According to RPBE, the (10-10) surface of dhcp Pd (P63/mmc) (9.5 Å film) (remark: doubtful: it includes the strain energy of another functional's geometry) has a surface formation energy of 1.16 J m-2. In the lab, Pd (fcc, Fm-3m) shows a mean surface energy of 2.1 J/m².
At the PBEsol level, a (100)-oriented AuRuGe2 surface (No. 31) (3.7 Å thick film) shows a surface formation energy of 1.16 J m-2.
According to r²SCAN, a (11-20)-oriented ordered AlP0.75As0.25 surface (No. 160) (9.8 Å thick film) (remark: doubtful: it includes the strain energy of another functional's geometry) has a surface formation energy of 0.98 J m-2.
At the r²SCAN level, a (100)-oriented ordered W0.25Mo0.75 surface (No. 12) (13.3 Å thick film) shows a surface formation energy of 3.12 J m-2.
According to SCAN, a (100)-oriented GeSi2N4 surface (No. 11) (13.5 Å thick film) (remark: doubtful: it includes the strain energy of another functional's geometry) has a surface formation energy of 2.42 J m-2.
According to MACE-MPA-0 (machine-learned potential), a (001)-oriented CuAg surface (No. 12) (4.3 Å thick film) has a surface formation energy of 0.89 J m-2.
According to PET-OMat-S (machine-learned potential), the (110) surface of B2 HfRu (Pm-3m) (9.1 Å film) has a surface formation energy of 2.18 J m-2.
At the PBE level, a (010)-oriented LiBC5 surface (No. 38) (11.5 Å thick film) shows a surface formation energy of 3.15 J m-2.
At the PBE level, a (010)-oriented ordered Hf0.5Zr0.5O2 surface (No. 7) (10.5 Å thick film) (remark: doubtful: it includes the strain energy of another functional's geometry) shows a surface formation energy of 1.14 J m-2.
At the PBE level, the (010) surface of Nb2WCN2 (Amm2) (4.4 Å film) (remark: doubtful: it includes the strain energy of another functional's geometry) shows a surface formation energy of 2.96 J m-2.
At the PET-MAD-S 1.6 (machine-learned potential) level, a (11-20)-oriented ordered CdS0.5Se0.5 surface (No. 156) (8.6 Å thick film) shows a surface formation energy of 0.35 J m-2.
According to MACE-MPA-0 (machine-learned potential), a (11-20)-oriented AlTi2N surface (No. 194) (5.9 Å thick film) has a surface formation energy of 2.17 J m-2.
According to MACE-MPA-0+D3(BJ) (machine-learned potential), a (100)-oriented orthorhombic CrYO3 surface (5.5 Å thick film) (remark: not the ground state) has a surface formation energy of 1.76 J m-2.
At the r²SCAN level, the (001) surface of B20 RhGe (P213) (12.1 Å film) shows a surface formation energy of 1.31 J m-2.
According to PBEsol+D3(BJ), a (111)-oriented Cu2O surface (No. 224) (10.0 Å thick film) (remark: doubtful: it includes the strain energy of another functional's geometry) has a surface formation energy of 1.33 J m-2.
At the PBEsol level, the (001) surface of MgZn2O3 (Immm) (13.5 Å film) shows a surface formation energy of 1.76 J m-2.